{"compound": "CuZrP2", "space_group": "P4/nmm", "system": "(1 0 0) slab, 8.9 Å film", "method": "HSE06", "remark": "doubtful: it includes the strain energy of another functional's geometry", "surface energy [J/m²]": 1.55}
{"compound": "Ba2Sc2O5", "space_group": "P4/mmm", "system": "Y substituting for Sc, 1 in 8", "method": "r2SCAN", "lattice constant a [Å]": 4.178, "lattice constant c [Å]": 8.277, "mean distance from the doped site to its 5 nearest neighbours [Å]": 2.192, "change in volume per atom [%]": 1.848}
{"compound": "TaRu5Si4", "space_group": "P4/mmm", "system": "(110) surface, 4.1 Å film", "method": "PBEsol", "work function [eV]": 4.82}
{"compound": "GeS2 (germanium(IV) sulfide)", "space_group": "P42/nmc", "system": "selenium-on-germanium substitution, 1 in 8", "method": "HSE06+D3(BJ)", "remark": "doubtful: it includes the strain energy of another functional's geometry", "substitution energy [eV]": 2.98}
{"compound": "ScIn2Hf4N7", "space_group": "C2/m", "system": "neutral nitrogen vacancy (next to 6 Hf), 28-atom cell", "method": "HSE06", "density of states within about 0.4 eV of the Fermi level [states/eV per atom]": 0.203}
{"compound": "CuInSn", "space_group": "F-43m", "method": "PBEsol", "formation energy [eV per atom]": -0.03}
{"compound": "Ga3AlSiO8", "space_group": "Cm", "system": "nitrogen-on-oxygen substitution (site 6 of 8), 1 in 16", "method": "PBEsol", "theoretical gap between filled and empty levels [eV]": 0.420}
{"compound": "Sc2HfSiO7", "space_group": "Cm", "system": "neutral hafnium vacancy, 44-atom cell, from the pure elements", "method": "HSE06", "formation energy [eV]": 17.08}
{"compound": "SrB2S4", "space_group": "R-3", "system": "arsenic-on-sulfur substitution (2-fold site), 1 in 24", "method": "HSE06", "theoretical widest gap near the Fermi level [eV]": 1.649, "theoretical gap between filled and empty levels [eV]": 1.393, "net spin moment of the cell [μB]": 1, "largest spin moment on one atom [μB]": 0.328}
{"compound": "scheelite rubidium perrhenate", "method": "AM05", "formation energy [eV per atom]": -1.94, "experiment": "formation enthalpy = -256.9 kcal/mol, or -1.857 eV/atom (298 K)"}
{"compound": "wurtzite zinc(II) selenide", "space_group": "P63mc", "system": "antimony-on-selenium substitution, 1 in 18", "method": "LDA", "remark": "doubtful", "net spin moment of the cell [μB]": 0.494, "largest spin moment on one atom [μB]": 0.179}
{"compound": "ScHfIr2", "space_group": "P4/mmm", "system": "(1 1 0) slab, 6.6 Å film", "method": "HSE06", "remark": "doubtful: it includes the strain energy of another functional's geometry", "surface energy [J/m²]": 2.10}
{"compound": "VSn", "system": "(10-11) film, about 8 Å thick", "method": "PBEsol", "work function [eV]": 4.44}
{"compound": "Sr2MgBi2", "space_group": "Cmc21", "system": "(100) surface, 4.9 Å film", "method": "r2SCAN", "theoretical smallest direct gap [eV]": 0.670}
{"compound": "CaZn2GaAl", "space_group": "I-4m2", "method": "PET-OMat-S (machine-learned potential)", "lowest optical phonon at the zone centre (negative if imaginary) [cm⁻¹]": 98.03}
{"compound": "Nb2Fe", "space_group": "I4/mcm", "method": "LDA", "density of states within about 0.2 eV of the Fermi level [states/eV per atom]": 1.087}
{"compound": "HfCoNiGa", "space_group": "F-43m", "system": "germanium-on-gallium substitution, 1 in 8", "method": "r2SCAN", "substitution energy [eV]": 0.34}
{"compound": "HfTi2GeO8", "space_group": "Cm", "system": "In substituting for Ti (5-fold site), 1 in 6", "method": "AM05", "remark": "doubtful", "theoretical widest gap near the Fermi level [eV]": 2.452}
{"compound": "Hf3CrAl2C2", "space_group": "P3m1", "system": "neutral nitrogen at an interstitial site, 32-atom cell", "method": "r2SCAN", "density of states within about 0.4 eV of the Fermi level [states/eV per atom]": 0.350, "spin polarisation near the Fermi level [%]": 8.66, "net spin moment of the cell [μB]": 7.253, "largest spin moment on one atom [μB]": 2.053}
{"compound": "CaCu4Zn4", "space_group": "I4/m", "system": "(1 0 1) slab, 7.6 Å film", "method": "r2SCAN+D3(BJ)", "work function [eV]": 4.06}
{"compound": "ordered Ba0.5Ca1.5Ge", "space_group": "Pmc21", "system": "(1 1 0) slab, 8.6 Å film", "method": "HSE06", "ionization potential [eV]": 2.53}
{"compound": "YScN2", "space_group": "I41/amd", "system": "(1 1 0) slab, 13.3 Å film", "method": "HSEsol", "ionization potential [eV]": 3.63}
{"compound": "RuCoCuAl", "space_group": "F-43m", "system": "(110) surface, 8.2 Å film", "method": "HSE06", "theoretical band gap [eV]": 0.00}
{"compound": "SnSbO2Cl", "space_group": "Cmcm", "method": "PBEsol", "transverse speed of sound in a polycrystal [km/s]": 2.224, "elastic Debye temperature [K]": 284.6}
{"compound": "Nb3S4", "space_group": "P63/m", "system": "iridium-on-niobium substitution, 1 in 12", "method": "vdW-DF2", "density of states within about 0.4 eV of the Fermi level [states/eV per atom]": 0.428}
{"compound": "CaZnGe", "space_group": "P63/mmc", "system": "neutral Ge vacancy, 24-atom cell, from the pure elements", "method": "SevenNet-l3i5 (machine-learned potential)", "formation energy [eV]": 1.82}
{"compound": "BaNiSi", "space_group": "P4/nmm", "method": "PBEsol", "density of states within about 0.2 eV of the Fermi level [states/eV per atom]": 0.737, "shear modulus (Hill average) [GPa]": 14.06, "Young's modulus (Hill average) [GPa]": 34.98, "elastic constant C11 [GPa]": 83.48, "elastic constant C12 [GPa]": -0.19, "elastic constant C13 [GPa]": 10.47}
{"compound": "SnGe3RuP4", "space_group": "P1", "method": "HSE06", "formation energy [eV per atom]": -0.25}
{"compound": "Ag6GeSO8", "space_group": "I41/amd", "method": "HSE06", "remark": "doubtful", "theoretical widest gap near the Fermi level [eV]": 0.800}
{"compound": "Ti2Pd2Ag", "system": "(100)-cut slab, about 15 Å thick (on the ordered crystal's own axes), with Cu for the outermost Pd", "method": "PBEsol", "mean distance to the nearest neighbour [Å]": 2.630, "height between the outermost atoms [Å]": 13.20, "distance from a replaced site to the nearest atom of the rest of the film [Å]": 2.582}
{"compound": "MnZn2N3", "space_group": "Cmc21", "system": "(110) surface, 9.4 Å film", "method": "HSE06", "remark": "not the ground state", "net magnetic moment [μB per atom]": 0.33}
{"compound": "Mg2Pb2SnS5", "space_group": "R3m", "method": "PET-OMat-S (machine-learned potential)", "volume [Å³ per atom]": 22.9}